Computed values

missing sulfur atom with 2 added hydrogen atoms near the monolayer-WS2/amorphous-HfO2 interface, 1.5 Å from interface 1 in monolayer WS2 by r²SCAN+rVV10 (remark: one site in one model; one charge is only metastable; the same calculation in HSE06 missed its lab check) => (-1/-2) charge transition level above the VBM of monolayer WS2 2.03 eV